With r²SCAN+rVV10, we obtain for a freestanding Hf₀.₅Zr₀.₅O₂ membrane with (100) faces and 12 cation layers, derived from the tetragonal P42/nmc polymorph (bare slab with cations ordered in alternating Hf and Zr planes, Miller indices for a 3.6 × 3.6 × 5.2 Å cell) (remark: the same calculation in HSE06 missed its lab check; the k-mesh can miss a band edge) an IE from the bulk valence band edge (two-face mean) of 6.24 eV.